Q: What does MACE-MPA-0 (machine-learned potential) give for Co2Ni2SiGe3 [Pm] (-3% uniaxial strain along [010])?
A: The energy relative to the unstrained cell is 1.978 meV/atom and the uniaxial stress, positive in tension is -1.637 GPa.

Task: estimate the rVV10 result for CdSnO2 [#99].
Answer: lowest optical phonon at the zone centre (negative if imaginary) 111.8 cm⁻¹

Q: What does GGA-PBEsol give for NbCo [#221] (ε_[111] = +0.5%, uniaxial)?
A: The magnetic moment is 0.00 μB/atom.

Q: What does GGA-PBEsol give for a sheet of W2MoReSeS7?
A: The lattice constant a is 3.177 Å, the lattice constant b is 10.91 Å, the mean distance to the nearest neighbour is 2.398 Å and the height between the outermost atoms is 3.288 Å.